Computed values

When K₃SH in No. 221 is calculated with PET-OMat-S (machine-learned potential), the longitudinal acoustic velocity (polycrystalline average) is 4.137 km s⁻¹, the transverse sound velocity vt of the polycrystalline aggregate is 2.544 km s⁻¹ and the elastic Debye temperature θD is 280.2 K.
We ran GGA-PBEsol on Sr₆Sb₂AsBr₃ in No. 12 and found that its longitudinal acoustic velocity (polycrystalline average) is 3.239 km s⁻¹, its transverse sound velocity vt of the polycrystalline aggregate is 1.853 km s⁻¹ and its elastic Debye temperature θD is 188.7 K.
When TiZrNa₂RbCsO₆ in No. 38 is calculated with HSE, the longitudinal acoustic velocity (polycrystalline average) is 4.498 km s⁻¹, the transverse sound velocity vt of the polycrystalline aggregate is 2.341 km s⁻¹ and the elastic Debye temperature θD is 306.4 K.
We ran GGA-PBEsol on NbTa₅C₃ in No. 8 and found that its longitudinal acoustic velocity (polycrystalline average) is 5.841 km s⁻¹, its transverse sound velocity vt of the polycrystalline aggregate is 3.251 km s⁻¹ and its elastic Debye temperature θD is 451.4 K.